Calculated properties

Within r²SCAN+rVV10, a Cl atom (bonded to 3 W of the surface; one of 2 alike) of reacted AlCl3 (split into AlCl (on W) and 2 × Cl (on W)) on bare W(110) surface (coverage 0.88 per nm²) (remark: other products may be lower) is found to have a shortest Cl–W bond length to the surface of 2.48 Å, a maximum bond length r_max(Cl–W_surf) of 2.58 Å and a z coordinate relative to the highest non-hydrogen atom of the slab without adsorbate of 1.9 Å.